We ran r²SCAN on orthorhombic RhGdO3 (Pnma, orthorhombic) and found that its electron density of states mass is 7.2 m_e, its effective density of conduction states at 300 K is 4.8e+20 per cm³, its distance to the next conduction band of its spin is 0.00 eV, its hole mass is 2.4 m_e, its hole density of states mass is 2.4 m_e and its effective density of valence states at 300 K is 9.2e+19 per cm³.
When monoclinic Ni4Nb3As4 (Pm, monoclinic) is calculated with r²SCAN, the volume is 14.9 Å³/atom.
When (NH3OH)Cl (P21/c) is calculated with r2SCAN+rVV10 shifted to the HSE06 gap, the refractive index at 589 nm (at 20° from a) is 1.64, the refractive index at 589 nm (at 11° from c) is 1.67 and the refractive index at 589 nm (along b) is 1.69.
We ran r²SCAN on tetragonal SnIn2Ba5 (I4/mcm, tetragonal) and found that its energy of formation is -0.57 eV/atom.